First-principles data

optB86b-vdW predicts that PdIn<sub>2</sub>I<sub>8</sub> (space group C2/m) has a volume per atom of 41.1 A^3/atom.
HSEsol gives KMgAs (space group P6<sub>3</sub>/mmc) a volume per atom of 28.8 A^3/atom.
DFT (PBE) predicts that double perovskite Ca<sub>2</sub>InTaO<sub>6</sub> has a volume per atom of 12.8 A^3/atom.
r2SCAN meta-GGA predicts that KNaOs<sub>2</sub>O<sub>6</sub> (space group Imma) has a volume per atom of 13.5 A^3/atom.